Computed values

| compound | space group | functional | E_f [eV atom⁻¹] |
|---|---|---|---|
| tetragonal Zn2Rh4HfMg | No. 123 | GGA-PBEsol | -0.64 |
| tetragonal CuZr4 | No. 139 | HSE | -0.03 |
| NbHfCN | R3m | GGA-PBEsol | -1.22 |
| orthorhombic RuLaC2 | No. 63 | GGA-PBEsol | -0.22 |